Simulation summary

monoclinic Zn3AgBa3 [C2/m] | r2SCAN | elastic constant (C46) -0.1 GPa
Mn2PaO6 [I4/mmm] | r2SCAN+U | daylight through a 10 nm film 70 % | width of hyperbolic range 1.04 eV | mean interband ε2 from 800 to 2500 nm 0.88
monoclinic Ga2InAg [P21/m] | r2SCAN | absorption of a small sphere in water (400 to 700 nm) 7.9 μm²/μm³ | absorption of a small sphere in water (700 to 1350 nm) 2.5 μm²/μm³
tetragonal Sn4PtNi3Sr2 [P-4m2] | r2SCAN | resistivity times mean free path along worst axis 35.6 ×10⁻¹⁶ Ω m²